amorphous In-Ga-Zn oxide (In:Ga:Zn = 1:2:1), O atom (of a hydroxyl; neighbours Zn at 2.02 Å (which has 5 O), Zn at 2.19 Å (4 O), In at 2.21 Å (5 O); H at 0.978 Å; 0.98 Å from the defect) at interstitial H (charge +1; as a hydroxyl; nearest metals Zn at 2.3 Å, Ga at 2.5 Å, In at 2.7 Å, Zn at 2.8 Å and Ga at 3.0 Å); HSE06 on r2SCAN geometries (remark: such values missed their lab check; a learned potential made the glass; includes a lasting rearrangement of the glass); quadrupole coupling C_Q of ¹⁷O: -5.48 MHz; field-gradient asymmetry η: 0.75
zinc oxide (P6$_{3}$mc), Be_Zn at the (0001) I1 stacking fault, in the q = 0 charge state; r2SCAN (remark: not checked against measurements); segregation energy (on the site nearest the fault plane, negative if bound): 0.019 eV; segregation energy (on the lowest site near the fault, negative if bound): 0.000 eV; change in the fault energy per 1% of sites (estimated for a dilute random solution): -0.6 mJ/m²
the reaction Ni(dmap)2* → Ni(dmap)* + dmap* on Ni/Si-terminated NiSi(111), dmap: 1-dimethylamino-2-propoxide; r2SCAN+rVV10//rev-vdW-DF2 (remark: the same calculation in rev-vdW-DF2 missed its lab check; the surface itself rearranges; DFT didn't follow the whole path); activation barrier from the adsorbed reactant: 0.54 eV; energy of the transition state relative to the gas-phase reactant: -2.47 eV
low quartz (silica), V$_\text{O}$ center, spin-polarized, total moment 1 μB at charge state +1 and 0 μB at charge state 0, not the lowest-energy structure but a metastable one at charge state 0; HISS + one-dimensional multiphonon theory with HSE06 coupling (remark: one charge is never the lowest (negative U); other routes probably dominate; such values missed their lab check badly, and real capture can be far faster); direct multiphonon capture cross-section at 300 K (electron capture at charge +1): 5.8e-16 cm²
β-gallium oxide (C2/m), O vacancy, O site (CN = 3, shared by two Ga tetrahedra), charge-neutral, mean over crystal directions; r2SCAN + T-matrix and Boltzmann transport (remark: this method missed its lab check; a lower structure may have been missed; this charge state may not be the stable one); threshold defect concentration (lowering the lattice thermal conductivity at 300 K by 10%): 9e+19 cm⁻³
gas-phase dissociative electron attachment e⁻ + Si(NH2)(NMe2)3 → Si(NMe2)3⁻ + NH2; r2SCAN-D4//ωB97X-D3(BJ) (remark: not checked against measurements); thermochemical threshold energy at 0 K: 3.52 eV
SiClN(CH$_{3}$)$_{2}$* dissociation to N(CH$_{3}$)$_{2}$* + SiCl* on Si-terminated TiSi$_{2}$ (C54) (111); harmonic transition-state theory on rev-vdW-DF2 (remark: this method missed its lab check on barriers); log10 of the forward rate constant in s⁻¹ (200 °C): 6.9; log10 of the forward rate constant in s⁻¹ (300 °C): 7.9; log10 of the forward rate constant in s⁻¹ (400 °C): 8.6
freestanding (110)-oriented film of rocksalt GaN (Fm-3m, 12 cation layers thick), clean surface; r2SCAN+rVV10 (remark: not checked against measurements; it may have no barrier to the lower form; only metastable; the k-mesh can miss a band edge); electron affinity (from the bulk band edge, mean of both faces): 4.55 eV
amorphous InGaZnO4, Zn atom (bonded to 5 O; 3.05 Å from the defect) at interstitial H (charge -1; as H on metal; nearest metals Zn at 1.7 Å, In at 1.8 Å, Ga at 2.9 Å, Zn at 3.0 Å and In at 3.2 Å); LAK on r2SCAN geometries (remark: such values missed their lab check; a learned potential made the glass; usually not the lowest form at this charge; includes a lasting rearrangement of the glass); quadrupole coupling C_Q of ⁶⁷Zn: 15.6 MHz
Pd$_{5}$HgAs (P4/mmm), geometry optimized at the r²SCAN level; HSE06 + Boltzmann transport with a constant relaxation time (remark: the same calculation in r2SCAN missed its lab check on Hall coefficients for a constant mean free path; a component's sign depends on the scattering that is assumed); ordinary weak-field Hall coefficient at 295 K (negative if electron-like) (field along a): 1.02 ×10⁻¹⁰ m³/C; ordinary weak-field Hall coefficient at 295 K (negative if electron-like) (field along c): -1.01 ×10⁻¹⁰ m³/C; ordinary weak-field Hall coefficient at 295 K (negative if electron-like) (averaged over directions): 0.345 ×10⁻¹⁰ m³/C
reactant complex of the gas-phase ligand exchange Pt(MeCp)(CH3)3 + AlCl3 → Pt(MeCp)(CH3)2Cl + Al(CH3)Cl2, total electron spin 0; ωB97X-D3(BJ); entropy at 298 K and 1 bar relative to the separated reactants: -196.1 J/(mol K); H-Al distance (shorter additional bond between the two reactants): 2.01 Å; H-Al Mayer bond order (shorter additional bond between the two reactants): 0.15; H-Al distance (longer additional bond between the two reactants): 2.02 Å; H-Al Mayer bond order (longer additional bond between the two reactants): 0.16; total Hirshfeld charge on the first reactant's atoms: 0.24 e
Si–H bond-breaking reaction of the model silicon cluster SiH(SiH$_{3}$)$_{2}$-H with HF$_{2}$⁻ in water, 1 further explicit water, etchant at 1 mol/L, associative path; ωB97M-V/C-PCM//B3LYP-D4 (remark: this method missed its lab check; the change with temperature is unreliable; B3LYP-D4 and ωB97M-V disagree, so the saddle may be misplaced; with so few waters the separated reactants lie too high, so the etchant seems too reactive); log10 of the Eyring rate per bond in s⁻¹ (80 °C, 1 mol/L of etchant): -1.1
molecular O$_{2}$ trapped interstitially in an amorphous In/Ga/Zn oxide, In:Ga:Zn = 4:2:3, charge -2, as a peroxide ion, with O bonded to Zn at 1.98 Å, Zn at 2.09 Å, and O bonded to Zn at 1.98 Å, Zn at 2.16 Å; r2SCAN (remark: a learned potential made the glass; in a larger cell the conduction band may take its electrons); O-O bond length: 1.484 Å; highest harmonic wavenumber of the defect's atoms, with the host held: 849 cm-1; mean Bader charge of that O: -0.71 e
amorphous In-Ga-Zn-O (In:Ga:Zn = 2:1:1), Zn atom (bonded to 4 O; 3.67 Å from the defect) at interstitial H (charge +1; as a hydroxyl; nearest metals In at 2.6 Å, In at 2.8 Å, Ga at 2.8 Å, In at 2.9 Å and Ga at 3.1 Å); r2SCAN (remark: such values missed their lab check; a learned potential made the glass); quadrupole coupling C_Q of ⁶⁷Zn: -20.3 MHz; field-gradient asymmetry η: 0.37
zinc-blende indium arsenide (F$\bar{4}$3m), C$_\text{In}$ center; HSE06 (remark: a further charge may be stable; this method missed its lab check); highest stable charge: 1 e; lowest stable charge: 0.00 e
amorphous In-Zn oxide (In:Zn = 1:5), O atom (bonded to 3 In and 1 Zn; 2.89 Å from the defect) at an O vacancy holding two H (charge +2; as one H on metal and a hydroxyl; the missing O was bonded to 1 In and 3 Zn; nearest metals Zn at 1.9 Å, Zn at 2.2 Å, In at 2.3 Å, Zn at 2.8 Å and Zn at 3.1 Å); HSE06 on r2SCAN geometries (remark: such values missed their lab check; a learned potential made the glass); quadrupole coupling C_Q of ¹⁷O: 3.16 MHz